{"formula": "monoclinic C₈H₁₀CdCl₂N₄", "sg": "Pc", "xc": "r²SCAN+rVV10", "bulk elastic modulus [GPa]": 14}
{"formula": "tetragonal Sc₂NiGa₈", "sg": "P4/mmm", "xc": "r²SCAN", "bulk elastic modulus [GPa]": 93}
{"formula": "MgAu4Zn3", "sg": "P4/mmm", "xc": "r²SCAN", "bulk elastic modulus [GPa]": 122}
{"formula": "HoCoC", "sg": "P42/mmc", "xc": "r²SCAN", "bulk elastic modulus [GPa]": 141}
{"formula": "cubic BaPd₃O₄", "sg": "Pm3̄n", "xc": "r²SCAN", "bulk elastic modulus [GPa]": 159}
{"formula": "monoclinic Cu₂Au₂Zn", "sg": "C2/m", "xc": "r²SCAN", "bulk elastic modulus [GPa]": 148}
{"formula": "trigonal CaMgPt₂Ga₂", "sg": "P3̄m1", "xc": "r²SCAN", "bulk elastic modulus [GPa]": 86}
{"formula": "rhombohedral Mg₃Pd₃Al", "sg": "R3̄m", "xc": "r²SCAN", "bulk elastic modulus [GPa]": 97}
{"formula": "cubic Nb₆IrSn", "sg": "Pm3̄", "xc": "r²SCAN", "bulk elastic modulus [GPa]": 197}
{"formula": "cubic Ta₂MoIr", "sg": "Fm3̄m", "xc": "r²SCAN", "bulk elastic modulus [GPa]": 271}
{"formula": "Y2Ag3AuAl4", "sg": "P-4m2", "xc": "r²SCAN", "bulk elastic modulus [GPa]": 95}
{"formula": "Ba2ZrO3", "sg": "Immm", "xc": "r²SCAN", "bulk elastic modulus [GPa]": 83}
{"formula": "orthorhombic MgBeTe₂", "sg": "Pmn2₁", "xc": "r²SCAN+rVV10", "bulk elastic modulus [GPa]": 47}
{"formula": "Zr2Ni9In", "sg": "P4/mmm", "xc": "r²SCAN", "bulk elastic modulus [GPa]": 183}
{"formula": "SrRu2Ga2C", "sg": "P4/mmm", "xc": "r²SCAN", "bulk elastic modulus [GPa]": 138}
{"formula": "trigonal CsDyGeI₆", "sg": "P312", "xc": "r²SCAN+rVV10", "bulk elastic modulus [GPa]": 11}
{"formula": "cubic MgVRuIr", "sg": "F4̄3m", "xc": "r²SCAN", "bulk elastic modulus [GPa]": 226}
{"formula": "tetragonal BaMgAu₂In", "sg": "I4̄m2", "xc": "r²SCAN", "bulk elastic modulus [GPa]": 56}
{"formula": "Pd5Au2Bi", "sg": "I4/mmm", "xc": "r²SCAN", "bulk elastic modulus [GPa]": 155}
{"formula": "monoclinic Sr₂Co(BO₃)₂", "sg": "C2/m", "xc": "r²SCAN+U", "bulk elastic modulus [GPa]": 111}
{"formula": "tetragonal ZrPd₄In₃", "sg": "P4/mmm", "xc": "r²SCAN", "bulk elastic modulus [GPa]": 137}
{"formula": "RbAgO", "sg": "I4/mmm", "xc": "r²SCAN", "bulk elastic modulus [GPa]": 29}
{"formula": "NaYCoWO6", "sg": "P21", "xc": "r²SCAN+U", "bulk elastic modulus [GPa]": 145}
{"formula": "MnPd2Zn", "sg": "Pmmm", "xc": "r²SCAN", "bulk elastic modulus [GPa]": 151}
{"formula": "hexagonal HfTiAs₂", "sg": "P6₃mc", "xc": "r²SCAN", "bulk elastic modulus [GPa]": 129}
{"formula": "FeRh4In3", "sg": "P4/mmm", "xc": "r²SCAN", "bulk elastic modulus [GPa]": 181}
{"formula": "CoIr3", "sg": "C2/m", "xc": "r²SCAN", "bulk elastic modulus [GPa]": 320}
{"formula": "orthorhombic HfSnSe₃", "sg": "Pnma", "xc": "r²SCAN+rVV10", "bulk elastic modulus [GPa]": 29}
{"formula": "orthorhombic Yb₂Ni₃B₆", "sg": "Cmmm", "xc": "r²SCAN", "bulk elastic modulus [GPa]": 188}
{"formula": "triclinic Li₂C₂N₈·2H₂O", "sg": "P1̄", "xc": "r²SCAN+rVV10", "bulk elastic modulus [GPa]": 34}
{"formula": "orthorhombic Pb₂Sb₂S₅", "sg": "Pnma", "xc": "r²SCAN+rVV10", "bulk elastic modulus [GPa]": 36}
{"formula": "tetragonal NbV₃Mo₂", "sg": "P4/mmm", "xc": "r²SCAN", "bulk elastic modulus [GPa]": 212}